Simulation summary

| crystal | symmetry | system | functional | remark | energy of formation [eV/atom] | experiment |
|---|---|---|---|---|---|---|
| hexagonal B4CrFe | P-6m2, No. 187 | - | PW91 | doubtful: it includes the strain energy of another functional's geometry | -0.25 | - |
| tetragonal In8LaMn4 | I4/mmm, No. 139 | - | PET-OMat-S (machine-learned potential) | - | -0.06 | - |
| orthorhombic InN3Sc2 | Immm, No. 71 | - | PBE | - | -1.14 | - |
| tetragonal Au2Zr | I4/mmm, No. 139 | - | PBE | doubtful: it includes the strain energy of another functional's geometry | -0.54 | - |
| cubic YZr3 | Pm-3m, No. 221 | - | r2SCAN | - | 0.15 | - |
| monoclinic CoFe | P2_1/m, No. 11 | - | optB88-vdW | doubtful: it includes the strain energy of another functional's geometry | 0.02 | - |
| trigonal FeNi2Rh | P3m1, No. 156 | - | PBEsol | doubtful: it includes the strain energy of another functional's geometry | 0.09 | - |
| hexagonal HfN4NbTa2 | P-6m2, No. 187 | P-6m2 configuration, 20% heteroatomic pairs | r2SCAN | doubtful: it includes the strain energy of another functional's geometry | -1.40 | - |
| tetragonal Ir2TaTi | P4/mmm, No. 123 | - | optB88-vdW | - | -0.78 | - |
| monoclinic O3SnZn | C2/m, No. 12 | - | PBE | - | -1.50 | - |
| hexagonal AlInTe3 | P6_3/mmc, No. 194 | - | LDA | - | -0.16 | - |
| SnGeBi2Se5 | R3m | - | rev-vdW-DF2 | - | -0.34 | - |
| hexagonal AlNb | P-6m2, No. 187 | - | PET-OMat-S (machine-learned potential) | - | -0.19 | - |
| MgTe | Fm-3m | started as P3221 | r2SCAN+D3(BJ) | doubtful: it includes the strain energy of another functional's geometry | -1.00 | MgTe (wurtzite (B4), P63mc): formation enthalpy = -208 kJ/mol (298 K) |
| hexagonal MoN | P-62m, No. 189 | - | PBE | - | -0.21 | MoN (phase not stated): formation enthalpy = -70 kJ/mol |
| tetragonal FeMn2Ni4Pt | P4mm, No. 99 | - | MACE-MPA-0 (machine-learned potential) | - | -0.07 | - |
| monoclinic Hf3N2Zr | Cc, No. 9 | - | PBEsol | doubtful: it includes the strain energy of another functional's geometry | -1.39 | - |
| BTaC2 | R3m | - | PBE | - | 0.52 | - |
| trigonal CCrTaV | P-3m1, No. 164 | - | PBEsol | doubtful: it includes the strain energy of another functional's geometry | -0.09 | - |
| BaSrZrNbO6 | F-43m | - | r2SCAN | doubtful: it includes the strain energy of another functional's geometry | -3.30 | - |
| orthorhombic AlN3ScY | Imm2, No. 44 | - | LDA | - | -1.80 | - |
| InGaN2 | Pna21 | - | PET-OMAD-S (machine-learned potential) | - | -0.30 | - |
| tetragonal As2CuGaRb | P-4m2, No. 115 | - | MS2 | doubtful: it includes the strain energy of another functional's geometry | -0.19 | - |
| Zr2Cr2WRe | C2/m | - | SevenNet-l3i5 (machine-learned potential) | - | -0.19 | - |
| monoclinic Ge4Ni3Pt | Pm, No. 6 | - | SevenNet-l3i5 (machine-learned potential) | - | -0.37 | - |
| HfV4N5 | Immm | - | MACE-MPA-0 (machine-learned potential) | - | -1.18 | - |
| Fe2Co3Ni3 | P-4m2 | - | PBE | - | -0.05 | - |
| monoclinic AlO4RbV | Cm, No. 8 | - | PBE+U | - | -2.74 | - |
| monoclinic GeSb4Si2 | P2_1/m, No. 11 | - | SCAN | doubtful: it includes the strain energy of another functional's geometry | 0.41 | - |
| rhombohedral In3SbTe6 | R3m, No. 160 | - | r2SCAN+rVV10 | doubtful: it includes the strain energy of another functional's geometry | -0.31 | - |
| rhombohedral Hf2Mo3N5 | R-3m, No. 166 | - | PET-OMAD-S (machine-learned potential) | - | -0.92 | - |
| monoclinic N4WZn3 | P2_1, No. 4 | - | PBE | doubtful: it includes the strain energy of another functional's geometry | -0.08 | - |